Rb3IO5 (space group Cmcm)
functional: DFT (r2SCAN)
E_form: -1.24 eV/atom

tetragonal Ba2Ca5Ir3N8 (space group P4mm)
functional: DFT (r2SCAN)
E_form: -0.65 eV/atom

tetragonal KBaFe2O4 (space group I-4)
functional: DFT (r2SCAN)
E_form: -1.95 eV/atom

cubic LiTiS2
functional: DFT-PBE
E_form: -1.41 eV/atom

cubic Rb2KGdCl6 (space group Fm-3m)
functional: DFT (r2SCAN)
E_form: -2.39 eV/atom

hexagonal RbMnBr3 (space group P6_3/mmc)
functional: r²SCAN+U+rVV10
E_form: -1.58 eV/atom

rhombohedral VF3 (space group R-3c)
functional: r²SCAN+U+rVV10
E_form: -3.19 eV/atom
measured: formation enthalpy -319 kcal/mol (298 K)

ZrPtAl (space group P-6m2)
functional: DFT (r2SCAN)
E_form: -0.99 eV/atom

monoclinic Rh2BiSb (space group P2_1/m), nonmagnetic calculation
functional: DFT (r2SCAN)
E_form: -0.37 eV/atom

tetragonal ordered Mg0.5Cd0.5Zr3 (space group P4/mmm)
functional: r²SCAN+rVV10
E_form: -0.03 eV/atom

rhombohedral Ba6Mo2Tc3O18 (space group R-3m)
functional: r²SCAN+U
E_form: -2.60 eV/atom

orthorhombic AgBiSBr2 (space group Cmcm)
functional: optB86b-vdW
E_form: -0.49 eV/atom

marcasite-type FeP2
functional: DFT (r2SCAN)
E_form: -0.43 eV/atom
measured: formation enthalpy -42 kcal/mol (298 K)

rhombohedral NiVO3 (space group R-3)
functional: r²SCAN+rVV10
E_form: -2.10 eV/atom

orthorhombic SrLaMo2O6 (space group Imm2)
functional: DFT (r2SCAN)
E_form: -2.70 eV/atom

tetragonal Cs2HgGePo4 (space group I-42m)
functional: r²SCAN+rVV10
E_form: -0.51 eV/atom

orthorhombic TiMn4Cu2Sn (space group Amm2)
functional: r²SCAN+rVV10
E_form: -0.06 eV/atom

monoclinic K4Tl2O3 (space group C2/m)
functional: DFT (r2SCAN)
E_form: -1.10 eV/atom

zircon-type LuVO4
functional: r²SCAN+rVV10
E_form: -3.29 eV/atom

monoclinic TeSe2 (space group C2/m)
functional: r²SCAN+rVV10
E_form: 0.01 eV/atom

monoclinic Fe4RhPd3 (space group C2/m)
functional: DFT (r2SCAN)
E_form: -0.12 eV/atom

tetragonal GdIr2Si2 (space group I4/mmm)
functional: DFT (r2SCAN)
E_form: -1.15 eV/atom

triclinic KMo2S4 (space group P-1)
functional: r²SCAN+rVV10
E_form: -1.07 eV/atom

YAlF6 (space group Imma)
functional: DFT-PBE
E_form: -3.80 eV/atom